Computed values

| compound | symmetry | system | theory | remark | result |
|---|---|---|---|---|---|
| intermetallic HfPdPtAl | F-43m, #216 | - | MS-PBEl | - | density of states within about 0.2 eV of the Fermi energy 0.513 states/eV per atom; average Fermi velocity 5.341 10⁵ m/s |
| calcium yttrium gallium oxide (CaY2GaO) | P4/mmm, #123 | - | hybrid DFT (HSE06) | doubtful: it includes the strain energy of another functional's geometry | heat of formation -1.5 eV/atom |
| SnMg4SiO8 | P3m1, #156 | - | rigid-ion Morse (force field) | - | elastic stiffness coefficient c11 107.8 GPa; elastic stiffness coefficient c12 92.33 GPa; elastic stiffness coefficient c13 61.77 GPa; elastic stiffness coefficient c33 263.3 GPa; elastic stiffness coefficient c44 20.88 GPa |
| Nb3TiC2Ge2 | P3m1 | - | DFT (LDA) | - | cell volume per atom 13 Å3/atom |
| SrGe2Te3 | P-3m1, #164 | - | hybrid DFT (HSE06) | - | electron effective mass m* 0.21 mₑ |
| intermetallic TaCu2Al | P4/mmm, #123 | - | DFT-PBEsol | - | cell volume per atom 14 Å3/atom |
| hafnium zirconium tantalum sulfide (HfZrTaS6) | Cm, #8 | - | rVV10 | - | density of states within about 0.2 eV of the Fermi energy 0.354 states/eV per atom; modulus of rigidity (Hill average) 27.18 GPa; Young's modulus E in the Hill approximation 67.14 GPa; Poisson's ratio (Hill) 0.235 |
| In3Ag3Y3SrBa2 | Imm2, #44 | - | DFT (r2SCAN) | - | cell volume per atom 30 Å3/atom |
| Ca6SO2Cl6 | P-31m, #162 | - | MGGAC | - | calculated electronic band gap 4.7 eV |
| Au3PdRbC6N6 | P312, #149 | using the KPdAu3C6N6 cell parameters | DFT (r2SCAN) | doubtful: the average over energy may be far from the value at the Fermi level itself, and can even change the other way | density of states within about 0.4 eV of the Fermi energy 0.330 states/eV per atom |
| intermetallic Pt3Pd2In | Fddd, #70 | -3% equibiaxial strain in (001) | DFT (r2SCAN) | - | cell parameter a 5.517 Å; b-axis lattice constant 7.657 Å; unit-cell edge length c 17.63 Å; density 16.29 g/cm³; average distance from each atom to its closest neighbor 2.748 Å; smallest first-neighbour distance of platinum 2.730 Å |
| intermetallic Ni9AuSn2 | P4/mmm, #123 | - | PET-OMat-S (machine-learned potential) | - | bulk elastic modulus 168 GPa |